Computed values

Task: estimate the PET-MAD-S 1.6 (machine-learned potential) result for trigonal B2NP (P3m1, No. 156).
Answer: formation energy per atom -0.31 eV/atom

Task: estimate the vdW-DF2 result for monoclinic SrSO3 (strontium sulfite) (P21/m, No. 11).
Answer: V/N 15.3 Å3/atom

Q: What does DFT-PBEsol give for the (001) monoclinic CdSe2O5 surface (C2/c, No. 15) (10.4 Å film)?
A: The E_vac − E_CBM is 3.47 eV.

Task: estimate the DFT-PBEsol result for orthorhombic ordered In0.5Ga0.5Sb0.5P0.5 (I212121, No. 24).
Answer: average distance d_avg from P to the 4 nearest atoms 2.470 angstrom

Q: What does DFT-PBEsol give for a 2D sheet of Sn2HfSTe2Se3?
A: The D(E) averaged from about 0.4 eV below to about 0.4 eV above E_F is 0.215 states/eV per atom and the mixing energy relative to isostructural HfSn2SSe5 and HfSn2STe5 sheets is 3.864 meV per atom.

Q: What does DFT-PBEsol give for the (11-20) rhombohedral ordered Ge2.5Si1.5C surface (R3m, No. 160) (7.2 Å film)?
A: The vacuum work function is 4.71 eV.

Task: estimate the DFT-PBE result for a neutral O interstitial in TaMoTe4 (P-6m2) (24-atom cell, from the pure elements) (remark: doubtful: it includes the strain energy of another functional's geometry).
Answer: E_f -1.98 eV

Task: estimate the DFT-PBE result for rhombohedral ordered Sn1.5Si7.5Ge8Sb (R3m, No. 160) (far pair).
Answer: defect–defect interaction energy (negative if attractive) -0.151 eV

Task: estimate the DFT-PBEsol result for a chlorine atom occupying an oxygen lattice site (next to 5 Mg and 1 Zn) in monoclinic ZnMg5O6 (C2/m, No. 12) (1 in 12) (remark: doubtful: it includes the strain energy of another functional's geometry).
Answer: energy of substitution 6.11 eV

Q: What does DFT (LDA) give for a neutral missing selenium atom in zinc blende mercuric selenide (32-atom cell)?
A: The calculated largest gap near E_F is 0.221 eV and the calculated highest occupied to lowest unoccupied eigenvalue gap is 0.221 eV.
Experimentally, undoped HgSe (F-43m) has a band gap of 0.0 eV (zero-gap material).

Q: What does PBE+D3(BJ) give for a (100) film of In2NP (about 8 Å thick (on the ordered crystal's own axes))?
A: The E_vac − E_CBM is 4.37 eV.

Q: What does DFT-PBEsol give for a manganese atom occupying a silver lattice site in tetragonal ordered NaAgSe0.25S0.25Te0.5 (I4mm, No. 107) (1 in 8) (remark: doubtful: the moment doesn't fit the electron count, so bands are partly filled on this k-mesh)?
A: The net μ_spin per cell is 4.74 μ_B and the maximum local spin moment is 3.920 μ_B.

Q: What does PET-OMat-S (machine-learned potential) give for a silver atom occupying a copper lattice site in cubic CuNiSi (F-43m, No. 216) (1 in 8)?
A: The energy of substitution is 0.77 eV.

Q: What does DFT-PBE give for the (10-11) surface of NbFe6Ge6 (P6/mmm) (7.7 Å film)?
A: The mean nearest-neighbour distance is 2.472 angstrom, the film thickness t from the outermost nuclear positions is 6.464 angstrom and the minimum atomic pair distance r_min is 2.365 angstrom.

Task: estimate the DFT-PBE result for a neutral N vacancy in AlWCN (P3m1) (36-atom cell).
Answer: avg. 1NN radial relaxation around the defect (+ outward, − inward) -0.121 angstrom and maximum host-atom displacement Δr_max 0.185 angstrom

Task: estimate the DFT (LDA) result for S substituting for I (3-fold site) in SrI2 (Pnma) (1 in 16).
Answer: net μ_spin per cell 1 μ_B and maximum local spin moment 0.784 μ_B

Task: estimate the DFT-PBE result for orthorhombic VWO4 (Cmmm, No. 65).
Answer: V/N 10.9 Å3/atom

Q: What does DFT-PBEsol give for monoclinic ordered W0.5Mo0.5N (Cm, No. 8)?
A: The unit-cell edge length a is 5.699 angstrom, the b lattice parameter is 17.11 angstrom and the c is 2.845 angstrom.

Q: What does PET-OMat-S (machine-learned potential) give for a neutral H interstitial in Na2Si2Se5 (Cmcm) (36-atom cell, from the pure elements)?
A: The E_f is 1.03 eV.

Task: estimate the rigid-ion Morse (force field) result for rhombohedral TiMg2SiO6 (R3, No. 146).
Answer: V/N 9.6 Å3/atom

Task: estimate the DFT-PBEsol result for hexagonal ordered In0.5Al0.5Sn2P (P-6m2, No. 187).
Answer: V/N 23.4 Å3/atom

Q: What does PBE+D4 give for a neutral missing chlorine atom in a sheet of CdCl2 (cadmium(II) chloride) (under +0.8% of biaxial strain in its plane, 36-atom cell) (remark: doubtful)?
A: The valence band maximum below the vacuum level is 5.16 eV.

Task: estimate the DFT (LDA) result for the (10-10) hexagonal zinc sulphide surface (13.1 Å film).
Answer: E_vac − E_CBM 3.74 eV
In experiments on ZnS (zincblende, F-43m), the electron affinity is 3.9 eV.

Q: What does DFT (LDA) give for a germanium atom occupying a silicon lattice site in orthorhombic NiSi (nickel monosilicide) (Pmmn, No. 59) (1 in 16) (remark: doubtful: it includes the strain energy of another functional's geometry)?
A: The energy of substitution is 0.73 eV.